Computed values

Crystal  Symmetry  Case  Theory  Remark  Result
ScZn3GaS6  R3m, #160  -  PBE0  -  calculated band-gap energy 1.3 eV
LiAlSiSe4  I-4, #82  -  HSE12  without LO-TO splitting  maximum zone-center phonon frequency (no LO-TO splitting) 431 cm^-1
Al4NPSb2  Pm, #6  in the unit cell of Al4NPAs2  DFT (PBEsol)  -  density of states within about 0.2 eV of the Fermi energy 0.132 states/eV per atom
Si2CSn  Fmm2  -1.5% biaxial strain in the (010) plane  PET-OMAD-S (machine-learned potential)  -  minimum optical phonon frequency ω_min at the Γ point (imaginary modes negative) 138.8 cm^-1
Ru2PdAl3  Cmmm, #65  -  r²SCAN-L  -  calculated band-gap energy 0.0 eV
CsTaAs2  I-42d, #122  -  rSCAN  -  formation energy from the elements -0.4 eV/atom
Mg3BN3  P63/mmc  +1% biaxial strain in the (11-20) plane  vdW-DF2  -  calculated band-gap energy 1.5 eV
Fe3Ni3Sb2As  P-6, #174  -  r2SCAN meta-GGA  not the ground state  minimum optical phonon frequency ω_min at the Γ point (imaginary modes negative) 69.05 cm^-1
Zr2CoNi  P2_1/m, #11  under biaxial strain of -0.5% in the (001) plane  MACE-MPA-0 (machine-learned potential)  -  minimum optical phonon frequency ω_min at the Γ point (imaginary modes negative) 72.61 cm^-1
Ti4N  Pm-3m, #221  in the unit cell of Zr4N  MVS  -  magnetic moment per atom 0.2 μB per atom
NaBiSe2  R3m, #160  -  DFT (PBEsol)  doubtful  ε_s 34
BaPtAs2  P2/m, #10  -  DFT (PBEsol)  -  polycrystalline longitudinal elastic wave velocity v_l 3.565 km s⁻¹; aggregate shear-wave velocity V_S 1.937 km s⁻¹; Debye temperature Θ_D from the average sound velocity 221.4 K
Mo2SnP  Pmn2_1, #31  in the unit cell of Mo2AsP  r²SCAN+SOC  -  density of states within about 0.2 eV of the Fermi energy 0.522 states/eV per atom
FrRuF6  R-3m, #166  -  HSE06 hybrid DFT  -  magnetic moment per atom 0.4 μB per atom
La2AgC  R-3m, #166  -  DFT (PBEsol)  -  density of states within about 0.2 eV of the Fermi energy 0.629 states/eV per atom; mean Fermi velocity ⟨v_F⟩ 3.485 10⁵ m/s; G_H 21.58 GPa; Hill-averaged Young's modulus 57.36 GPa; C11 83.90 GPa; C12 35.15 GPa
Sr2CdO3  I4/mmm, #139  -  r2SCAN meta-GGA  -  compression modulus 100 GPa